Calculated properties

Bi3Sb9Se10Cl2Te6 (space group P1), close pair by r2SCAN+D3(BJ) => d_min(Cl–Cl) 3.607 Å
Ca2Hf2Ge2O9Cl (space group P1), pair in the close arrangement by r²SCAN => d_min(Cl–Cl) 3.033 Å